Within BEEF-vdW, a neutral nitrogen vacancy defect (Vac_N) (site 1 of 4) in AlSc4YN6 in C2/m (calculated in a cell of 36 atoms) is found to have a calculated maximum gap around the Fermi energy of 0.696 eV and a calculated HOMO-LUMO gap of 0.000 eV.
Within hybrid DFT (HSE06), neutral antisite lanthanum on the barium sublattice (La_Ba) in TaCo2LaBa2O8 in P4/mmm (calculated in a cell of 28 atoms) is found to have a net spin magnetic moment per cell of 11.22 Bohr magnetons and a maximum local spin moment of 2.588 Bohr magnetons.
Within HISS, a thin film exposing the (0001) face of In3Ti4 (thickness ≈ 12 Å, indexed as {0001} in the underlying hexagonal cell, Zn substituted for the outermost In) is found to have a density of states within about 0.2 eV of the Fermi energy of 0.497 states/eV per atom.
Within DFT (LDA), the Al2ScLa (110) surface in P4/mmm (10.0 Å slab) is found to have a WF of 3.17 eV.
Within DFT-PBEsol, WMoTi2Ge4Si4 in C222 is found to have a formation energy of -0.40 eV/atom.
The (010) surface of LiMnF4 in P21/c (4.6 Å film) was studied in HSEsol, where its magnetic moment equals 0.67 μ_B/atom.
the Zr3Sc2C4 (001) surface in C2/m (14.1 Å slab) was studied in r²SCAN+SOC, where its WF equals 2.50 eV.
Within r²SCAN+rVV10, a sheet of 2H-NbTe2 in P63/mmc (2 layers) is found to have a WF of 5.27 eV.
The (001) surface of Zr2PdSe6 in C2/m (10.1 Å film) was studied in WC, where its density of states within about 0.2 eV of the Fermi energy equals 0.657 states/eV per atom.
Within hybrid DFT (HSE06), the Ba7Sb4O (001) surface in C2/m (9.7 Å slab) is found to have a surface energy of 0.38 J m-2.
Gold on the rhodium site (Au_Rh) in AlRhY4 in F-43m (on 1 of 4 sublattice sites) was studied in DFT-PBEsol, where its density of states within about 0.4 eV of the Fermi energy equals 0.907 states/eV per atom.
Silver on the platinum site (Ag_Pt) (site 1 of 5) in Zn3Pt12Nb in P4/mmm (on 1 of 24 sublattice sites) was studied in r²SCAN+SOC (remark: doubtful: it includes the strain energy of another functional's geometry), where its ΔE_sub equals 1.33 eV.